DFT results

VNb₂TaN₄ (P3m1, trigonal) by HSE06 => density of states within about 0.2 eV of the Fermi level 0.032 states/eV per atom
RbCdIrI4Cl2 (C2) by r2SCAN => volume 38 Å³ per atom
SnScIO₆ (P312, trigonal) by HSE06 => lowest optical phonon at the zone centre (negative if imaginary) 35.77 cm⁻¹
TeAsBr (P63mc) by HSE06+D3 (remark: without LO-TO splitting) => highest zone-center phonon 249 cm⁻¹
IrCsSe₂ (P6₃/mmc, hexagonal) by r2SCAN (remark: without LO-TO splitting) => highest zone-center phonon 214 cm⁻¹
MoTaB₂ (C2, monoclinic) by PBEsol => density of states within about 0.4 eV of the Fermi level 0.350 states/eV per atom
AgCoZr₄ (P4/mmm, tetragonal) by HSE06 => formation energy -0.2 eV per atom
SnAgPd₂ (Fm3̄m, cubic) by HSE06 => density of states within about 0.2 eV of the Fermi level 0.311 states/eV per atom, mean Fermi velocity 11.56 10⁵ m/s
SnCdAg₂Te₄ (I4̄2m, tetragonal) by PET-OMAD-S+D3(BJ) (machine-learned potential) => bulk modulus 49 GPa
Mg₄TeSe₃ (Pm3̄m, cubic), -1% equibiaxial strain in (111) by PET-OMat-S (machine-learned potential) => volume 22 Å³ per atom
Mg₂AsP₇ (P1, triclinic) by r2SCAN (remark: without LO-TO splitting) => highest zone-center phonon 481 cm⁻¹
K₂GeSeTe (P2₁/m, monoclinic) by PBEsol => hole mass (harmonic mean over directions) 0.391 m_e, shear modulus (Hill average) 7.09 GPa, Young's modulus (Hill average) 18.53 GPa, highest zone-centre vibration of the computed cell 253.9 cm⁻¹, Poisson's ratio (Hill average) 0.306, longitudinal speed of sound in a polycrystal 2.742 km/s